Simulation summary

When the (110) surface of Ba2S3 (barium sulfide) (I4_1md, No. 109) (slab thickness = 8.3 Å) is calculated with r²SCAN, the VBM depth below vacuum is 4.59 eV. When the (001) surface of HfTiO4 (hafnium titanium oxide) (P-42_1m, No. 113) (slab thickness = 6.2 Å) is calculated with GGA-PBEsol, the VBM depth below vacuum is 7.30 eV. We ran DFT-LDA on a sheet of SnGeO2 (remark: doubtful: it relaxed to a cell whose proportions differ from the given one's by over 8%) and found that its VBM depth below vacuum is 5.70 eV. We ran HSE06@PBE on the (001) surface of wulfenite (PbMoO4) (I4_1/a, No. 88) (slab thickness = 12.0 Å) and found that its VBM depth below vacuum is 7.75 eV.